optB88-vdW//rev-vdW-DF2 predicts that Al(C2H5)3Cl adsorbed on Al-terminated Al3Ta(110) (remark: the same calculation in rev-vdW-DF2 missed its lab check) has a formation energy (reference phases: Al(s), CH4(g), HCl(g), H2(g)) of 1.24 eV.

r2SCAN gives K2Hg7 (P-3m1) (r2SCAN structure) a (ρ₀λ)_a, constant mean free path of 24.3 ×10⁻¹⁶ Ω m², a (ρ₀λ)_c, constant mean free path of 24.6 ×10⁻¹⁶ Ω m² and a ρλ (constant λ, from direction-averaged σ) of 24.4 ×10⁻¹⁶ Ω m².

RPBE//r2SCAN+rVV10 gives H2O adsorbed on a full inhibitor layer of trichloro(propyl)silane (bound by Si(nPr)Cl3 → SiC3H7Cl2* + Cl*; 2.0 per nm²) on clean Cu(111) surface (1.48 nm² surface unit cell) (remark: r2SCAN+rVV10 missed its lab check on layers' densities and losses; includes a rearrangement of the surface) an E_ads of the molecule (negative = bound) of 0.06 eV.

harmonic transition-state theory on rev-vdW-DF2 predicts that the elementary step Ru(cyclo[CH2CHCHCHCHCH])(C6H6)(ads) → Ru(C6H6)(ads) + cyclo[CH2CHCHCHCHCH](ads) on the Ru(10-15) surface (remark: this method missed its lab check on barriers) has a log10(k_f/s⁻¹) at 200 °C of 7.7, a log10(k_f/s⁻¹) at 300 °C of 8.7, a log10(k_f/s⁻¹) at 400 °C of 9.4 and a log10 of the backward rate constant in site⁻¹ s⁻¹ at 300 °C and unit coverages of 4.0.